{"formula": "gas-phase DEA reaction TaCl₅(OH₂) + e⁻ → TaCl₄(OH₂) + Cl⁻", "xc": "CCSD(T)//ωB97X-D3(BJ)", "remark": "not checked against measurements", "thermochemical threshold E_th(0 K) [eV]": 0.14}
{"formula": "vitreous TiSi₂O₆", "case": "one Xe atom, at one cell's bottleneck, in a ring of 2 Ti, 4 Si and 6 O atoms, centred 1.86 Å from the nearest atom of the undisturbed glass, closest contact Xe to O 2.79 Å", "xc": "r2SCAN on r2SCAN+rVV10 geometries", "remark": "not checked against measurements; a learned potential made the glass", "gas permeation barrier, taken as the maximum insertion energy along the easiest path through the glass with respect to the free gas [eV]": 3.65, "E_TS − E_min for diffusion (TS: highest point of the easiest path through the glass, min: lowest-energy site) [eV]": 3.46}
{"formula": "ZnGaInO₄", "sg": "#10", "case": "substitutional Li impurity at the Zn site adjacent to a substitutional F impurity at the O site, ordered-cation model, O site with local environment In×3, Zn×1, mean 2.12 Å, N↑ − N↓ equivalent to 2 μB at q = +2 and 1 μB at q = +1", "xc": "HISS", "remark": "from an extrapolated curve; such values missed their lab check", "Franck–Condon relaxation energy in charge state +2 after a vertical transition from charge state +1 [eV]": 1.19, "Huang-Rhys parameter for charge state +2, from the relaxed geometry of charge state +1": 34}
{"formula": "In-Ga-Zn oxide (amorphous, 2:1:2 metal atomic ratio)", "case": "O atom (of a hydroxyl; neighbours Zn at 1.97 Å (which has 4 O), In at 2.10 Å (5 O); H at 0.974 Å; 0.97 Å from the defect) at an O vacancy holding two H (charge +2; as one H on metal and a hydroxyl; the missing O was bonded to 3 In and 1 Zn; nearest metals Zn at 1.9 Å, In at 2.1 Å, In at 2.2 Å, Ga at 3.7 Å and In at 3.8 Å)", "xc": "LAK on r2SCAN geometries", "remark": "such values missed their lab check; a learned potential made the glass; the sign means little, as η is near 1", "C_Q(¹⁷O) [MHz]": -6.40, "EFG asymmetry parameter η": 0.94}
{"formula": "P vacancy near the interface between HfO₂ and In-terminated InP(001)", "case": "site 8.0 Å inside InP from interface 1, where the upper (001) face of InP, terminated by cations, meets HfO₂, with 4 In nearest neighbours", "xc": "HSE", "remark": "one site in one model", "integrated spin density in charge state +2 [μB]": 1, "shortest In···In separation across the vacancy, charge state +2 [Å]": 4.35, "peak single-atom spin from Hirshfeld population analysis, on In, in the +2 charge state [μB]": 0.33}
{"formula": "diamond-cubic Ge", "case": "substitutional Si impurity adjacent to a substitutional S impurity, at the measured lattice, charge +1, spin 1/2, about Cs symmetry, nucleus: Ge with 4 Ge at 2.44 to 2.45 Å, 6.09 Å from the atom with the most spin, mean of 2 alike", "xc": "HSE", "net spin within the atom's Voronoi cell [electrons]": 0.022, "net s-electron spin within the atom's projector augmented-wave sphere [electrons]": 0.003, "l = 1 component of the spin population in the atom's PAW sphere [electrons]": 0.010}
{"formula": "CH₃CHCH₂* → CH₂CHCH₂* + H* on Pt(111)", "xc": "rev-vdW-DF2", "remark": "this method missed its lab check", "activation energy from the adsorbed reactant [eV]": 0.75, "transition-state energy relative to the gas-phase reactant [eV]": -0.75}
{"formula": "rutile GeO₂:Nb (P42/mnm) with Nb_Ge on 6.25% of Ge sites, 2.2×10²¹ cm⁻³", "case": "neutral dopants in a periodic supercell, undoped r2SCAN lattice parameters, without SOC", "xc": "HSE06 on r2SCAN geometries", "remark": "not checked against measurements", "E − E_VBM of the second-lowest minority-spin Nb d level in the conduction band, band average [eV]": 6.11, "E_min − E_VBM of the second-lowest minority-spin Nb d level in the conduction band [eV]": 6.08, "top of the second-lowest minority-spin d level of Nb in the conduction band relative to E_V [eV]": 6.14, "occupation of the second-lowest minority-spin Nb d level in the CB [%]": 0.0, "on-site Nb weight of the 2nd-lowest minority-spin Nb d state in the CB [%]": 82}
{"formula": "NF₃ adsorbed on hydroxylated β-Ga₂O₃(010) with 5.8 terminal OH and 5.8 bridging OH per nm²", "case": "coverage 0.73 per nm², reacted: split into NOF (with O from the surface, unbound) and 2 × F (on Ga), 2 F-N bonds opened", "xc": "HSE06-D3//r2SCAN+rVV10", "remark": "not checked against measurements; other products may be lower", "reactive adsorption energy from the gas (negative if exothermic) [eV]": -4.12}
{"formula": "TiO2", "sg": "P42/mnm", "case": "rutile-type structure, in tension along [001], other stresses relaxed", "xc": "r²SCAN", "remark": "past the first instability in r2SCAN", "length of the most stretched Ti–O bond at 1% tensile strain [Å]": 1.955, "length of the most stretched Ti–O bond at 2.5% tensile strain [Å]": 1.967, "length of the most stretched Ti–O bond at 5% tensile strain [Å]": 1.989, "length of the most stretched Ti–O bond at 7.5% tensile strain [Å]": 2.012, "length of the most stretched Ti–O bond at 10% tensile strain [Å]": 2.036, "length of the most stretched Ti–O bond at 12.5% tensile strain [Å]": 2.061}
{"formula": "Hg-substituted InAs (F-43m, In-site dopant fraction 6.25%, dopant concentration 1.1×10²¹ cm⁻³)", "case": "neutral dopants in a periodic supercell, lattice constants fixed at the undoped r2SCAN+rVV10 values, without SOC", "xc": "TASK on r2SCAN geometries", "remark": "not checked against measurements", "E_VBM − E_F (pristine host, rigid bands, equal hole concentration) [eV]": 0.292, "density of states at the Fermi energy for a rigid-band model of the pristine host with equal hole density [per eV per cm³]": 6.1e+21}
{"formula": "CpH adsorbed on Al-terminated NiAl(100)", "xc": "r2SCAN+rVV10//rev-vdW-DF2", "remark": "the same calculation in rev-vdW-DF2 missed its lab check on binding energies", "Gibbs free energy change on adsorption (harmonic) at 200 °C and 10 Pa [eV]": -1.41, "Gibbs free energy change on adsorption (harmonic) at 300 °C and 10 Pa [eV]": -1.12, "Gibbs free energy change on adsorption (harmonic) at 400 °C and 10 Pa [eV]": -0.83}
{"formula": "zinc-blende InP", "sg": "F-43m", "case": "Au migration by the interstitial mechanism, path: the lowest for long-range travel, charge +1", "xc": "HSE", "E_mig [eV]": 0.65}
{"formula": "an SnS-type monolayer of PbGeS2 (Ge and S above, Pb and S below)", "case": "relaxed from a polar start", "xc": "GGA-PBEsol", "remark": "not checked against measurements", "valence band edge referenced to the upper vacuum level [eV]": -5.145, "CB edge position vs. top vacuum level [eV]": -3.900}
{"formula": "clean (101̄0) surface of wurtzite ZnO", "case": "surface O atom (bonded to 2 Zn, and to Mo of the adsorbate; 0.1 Å above the adsorbate-free surface's top heavy atom; one of 2 alike) beside reacted MoO2Cl2 (split into ClMoO2 (on O and Zn) and Cl (on Zn)), surface coverage 0.75 nm⁻²", "xc": "r2SCAN on r2SCAN+rVV10 geometries", "remark": "other products may be lower", "Bader atomic charge q(O) in the electronic ground state [e]": -1.20, "QTAIM charge of O in the presence of the core hole, including the hole's charge [e]": -0.77, "spread of the O 1s initial-state shifts across like atoms (highest minus lowest) [eV]": 0.32}
{"formula": "a-In-Zn-O (cation ratio In:Zn = 2:1)", "case": "13 non-hydroxyl O atoms (those within 4 Å of the defect) at interstitial H (charge +1; as a hydroxyl; nearest metals In at 2.6 Å, In at 2.7 Å, In at 2.8 Å, In at 2.9 Å and In at 3.0 Å)", "xc": "r²SCAN", "remark": "not checked against measurements; a learned potential made the glass; without the cell's charged background, about 0.2 eV higher per unit of positive charge", "initial-state contribution to the mean oxygen 1s binding-energy shift from the same atoms in the absence of the defect [eV]": 0.07}
{"formula": "one He atom on free-standing monolayer hexagonal BN containing one divacancy", "case": "at the maximum of the minimum-energy path through the sheet", "xc": "r2SCAN+rVV10", "maximum guest harmonic frequency in the rigid-sheet approximation [cm⁻¹]": 638, "2nd highest harmonic vibrational frequency of the guest (sheet fixed) [cm⁻¹]": 569, "ν_imag along the path (sheet atoms frozen) [cm⁻¹]": 275}
{"formula": "cassiterite (SnO₂)", "case": "substitutional Zn impurity at the Sn site adjacent to a substitutional N impurity at the O site, -2 charge state, S = 1/2, near-C2v symmetry", "xc": "DD-PBE0 on HSE06 geometries", "total spin-up minus spin-down population of the N atoms [electrons]": 0.94, "total spin-up minus spin-down population of the O atoms [electrons]": 0.07, "total spin-up minus spin-down population of the Sn atoms [electrons]": -0.01, "total spin-up minus spin-down population of the Zn atoms [electrons]": 0.00}
{"formula": "reaction Ir(C2H4)2(acac)* → Ir(CH3C(O)CC(CH3)O)(C2H4)2* + H* on Ir(111) precovered with 2.5 acac per nm²", "case": "1.61 nm² cell, acac: acetylacetonate", "xc": "RPBE//rev-vdW-DF2", "remark": "the barrier may be far too high, as the path may not begin at the reactant's lowest pose; the reactant is unbound in this method, so this means little", "activation energy from the adsorbed reactant [eV]": 4.44}
{"formula": "monoclinic ZrO₂", "case": "substitutional F impurity at the O site adjacent to a substitutional F impurity at the O site, charge +1, spin 1/2, on the O site with 3 Zr at a mean 2.09 Å and the O site with 3 Zr at a mean 2.09 Å, about C1 symmetry, nucleus: Zr with 7 O at 2.07 to 2.27 Å, 3.28 Å from the atom with the most spin", "xc": "PBEsol on HSE06 geometries", "remark": "hardly checked against measurements for such a metal; the orbital term is left out, and may be large; the isotropic part lacks core polarization", "Zr-91 spin-dipolar hyperfine constant A_dip (A∥ = A_iso + 2A_dip) [MHz]": -4.84}
{"formula": "interstitial O near the interface of HfSiO4 on Si(001)", "case": "0.7 Å into the Si from interface 2, the lower (001) face of Si against HfSiO4, bonded to 2 Si at charge 0, Fermi level at the VBM of Si, against O2 molecules", "xc": "HISS", "remark": "one site in one model; not checked against measurements", "ΔE_f, charge state 0 [eV]": -4.00}
{"formula": "initially clean Al(110) surface with O at a coverage of 8.9 × 10¹⁴ cm⁻²", "case": "recoil ejection of Al from the surface, outward normal kick of 15.51 eV, Al site with 2 Al-Al and 4 Al-O bonds to the surface, 0.49 Å down from the uppermost atom, 0.90 nm² surface cell at 0 K, one trajectory", "xc": "r2SCAN molecular dynamics", "elevation of Al relative to its starting height at an elapsed time of 5.2 fs [Å]": 0.54, "elevation of Al relative to its starting height at an elapsed time of 10.76 fs [Å]": 1.07, "elevation of Al relative to its starting height at an elapsed time of 15.73 fs [Å]": 1.52, "elevation of Al relative to its starting height at an elapsed time of 22.37 fs [Å]": 2.05, "elevation of Al relative to its starting height at an elapsed time of 29.88 fs [Å]": 2.59, "elevation of Al relative to its starting height at an elapsed time of 36.9 fs [Å]": 3.03}
{"formula": "In-Ga-Zn oxide (amorphous, 1:3:2 metal atomic ratio)", "case": "Ga atom (bonded to 4 O at 1.81 to 1.87 Å) (the lower in coupling of 2 such), quenched, defect-free, sample ID 8", "xc": "LAK on r2SCAN geometries", "remark": "such values missed their lab check; a learned potential made the glass", "⁷¹Ga quadrupole coupling C_Q (eQV_zz/h) [MHz]": -14.6}
{"formula": "Be/Sn co-doped rocksalt GaN with 4.17% Be and 4.17% Sn on the cation sites", "case": "fully relaxed Ga₄₄Be₂Sn₂N₄₈ supercell, one special quasi-random structure", "xc": "HSE06 on r2SCAN+rVV10 geometries", "remark": "the same calculation in r2SCAN+rVV10 missed its lab check", "energy relative to the wurtzite phase [meV per formula unit]": 917.0}
{"formula": "vitreous Hf₂Si₂O₅N₂", "case": "reaction Si-N + HBr → Si-Br + H-N of one molecule with one Si-N bond, at one 1.78 Å bond picked for a low product and as typical, with the attacked Si bonded to 3 O and 1 N, and the leaving N to 3 Si at angles of 116° and 120° to the bond", "xc": "r2SCAN+rVV10", "remark": "a learned potential made the glass; the molecule falls apart with next to no barrier", "ZPE correction to the reaction energy (from the gas-phase molecule and pristine glass) [eV]": 0.19}
{"formula": "4H-SiC", "sg": "P63mc", "case": "Sn on C's site, 4H polytype, hexagonal (h) C site, charge +2", "xc": "r2SCAN + T-matrix", "remark": "not checked against measurements; the defect's scattering is probably a little low; a charged defect's resonance can depend on the cell's size; rough, as its electronic state depends on the k-points", "lowest phonon scattering resonance frequency (sharp or broad) from phase-shift analysis [THz]": 2.9}
{"formula": "gas-phase ligand exchange Rh(EtCp)(CO)2 + AlCl3 → RhCl(CO)2 + Al(EtCp)Cl2", "xc": "ωB97X-D3(BJ)", "length of the reacting Rh–C bond in the first reactant [Å]": 2.22, "BO_Mayer(Rh–C) of the reacting bond in reactant 1": 1.67, "Hirshfeld partial charge on the Rh atom of the first reactant [e]": 0.21, "length of the reacting Al–Cl bond in the second reactant [Å]": 2.07, "Al-Cl Mayer BO (reacting bond, reactant 2)": 1.27, "net atomic charge of Al in the second reactant from Hirshfeld analysis [e]": 0.54}
{"formula": "monoclinic HfO₂", "case": "substitutional Nb impurity at the Hf site adjacent to a substitutional Lu impurity at the Hf site, charge -1, spin 1/2, about C1 symmetry, nucleus: O with 1 Hf at 2.01 Å, 1 Nb at 2.02 Å and 1 Lu at 2.25 Å, 2.02 Å from the atom with the most spin", "xc": "r2SCAN on HSE06 geometries", "electric quadrupole interaction constant eQV_zz/h of O-17 [MHz]": -1.68, "net spin within the atom's Voronoi cell [electrons]": 0.039}
{"formula": "gas-phase reaction between MoO₂Br₂ and HF yielding the addition product MoO(OH)Br₂F", "xc": "transition-state theory with Eckart tunneling on r2SCAN-D4//ωB97X-D3(BJ)", "remark": "not checked against measurements; may be far slower at low pressure", "log10 of the bimolecular rate constant in cm³/(molecule·s) at 100 °C (high-pressure limit)": -19.0, "log10 of the bimolecular rate constant in cm³/(molecule·s) at 200 °C (high-pressure limit)": -17.8, "log10 of the bimolecular rate constant in cm³/(molecule·s) at 300 °C (high-pressure limit)": -17.0, "log10 of the bimolecular rate constant in cm³/(molecule·s) at 400 °C (high-pressure limit)": -16.5}
{"formula": "Al₂Cu", "sg": "#140", "case": "Re randomly substituted for Cu, defect-to-lattice-site ratio 2.9:100, corresponding to 9% of the copper positions", "xc": "LDA on PBEsol geometries", "DOS at E_F [states/(eV atom)]": 0.35}
{"formula": "α-GaN", "case": "substitutional Ca impurity at the Ga site adjacent to a substitutional As impurity at the N site, charge-state-specific ground-state geometry", "xc": "r²SCAN", "remark": "not checked against measurements", "relaxation volume in charge state 0 [Å³]": 26.8, "rate of change of formation energy with (001) in-plane biaxial tensile strain at charge 0 [meV/%]": -687, "∂E_form/∂ε for [100] uniaxial loading with free lateral relaxation, tensile strain positive, charge 0 [meV/%]": -232}
{"formula": "GaSb", "sg": "#216", "case": "Sb recoil, 17.2 eV transferred to an atom coordinated to 4 Ga, single event, 144 atoms per cell, 0 K, initial momentum along [-0.08 -1 -0.75], 33° off the direction to a bonded atom, Sb lying 4.3 Å downrange at a lateral offset of 0.7 Å", "xc": "r2SCAN molecular dynamics", "time to peak potential energy [fs]": 233.8, "recoil atom displacement at peak potential energy [Å]": 3.21, "minimum Ga–Ga distance reached in the cell [Å]": 2.14, "d_min(Ga–Sb) reached in the cell [Å]": 2.00, "minimum Sb–Sb distance reached in the cell [Å]": 2.37}